First-principles data

Crystal, Symmetry, Functional, Elastic modulus c44 [GPa], Elastic modulus c55 [GPa], Elastic modulus c66 [GPa]
Ge2Ni4Sc3Si2, "Immm, orthorhombic", r²SCAN, 88.4, 88.6, 108